| Compound | Symmetry | Method | Result |
|---|---|---|---|
| tetragonal VCu4Au5 | P4/mmm, No. 123 | r2SCAN | minimum copper–gold bond distance d_min 2.67 Å; minimum vanadium–gold bond distance d_min 2.80 Å |
| orthorhombic Ge2AsTe3 | Immm, No. 71 | r²SCAN+rVV10 | real permittivity ε′ at 633 nm -38; imaginary permittivity ε″ at 633 nm 28 |